{"formula": "polar orthorhombic hafnium dioxide", "sg": "Pca2_1, no. 29", "case": "aluminum substituting for hafnium complexed with silicon substituting for hafnium (Al(Hf)–Si(Hf)), charge 0, spin 1/2, about C1 symmetry, nucleus: O with 1 Al at 1.95 Å and 2 Hf at 2.25 to 2.41 Å, with the most spin", "xc": "r2SCAN on HSE06 geometries", "remark": "a lower, rearranged state exists; the electron may be partly the host's own", "¹⁷O quadrupole coupling constant [MHz]": -10.6, "local spin population from Voronoi analysis [electrons]": 0.696}
{"formula": "m-zirconium oxide", "case": "silicon substituting for zirconium complexed with strontium substituting for zirconium (Si(Zr)–Sr(Zr)), charge -1, spin 1/2, about C1 symmetry, nucleus: O with 1 Si at 1.69 Å, 1 Zr at 2.18 Å and 1 Sr at 2.56 Å, 2.11 Å from the atom with the most spin", "xc": "r2SCAN on HSE06 geometries", "remark": "this charge is never the stable one", "¹⁷O quadrupole coupling constant [MHz]": 5.35, "local spin population from Voronoi analysis [electrons]": 0.306}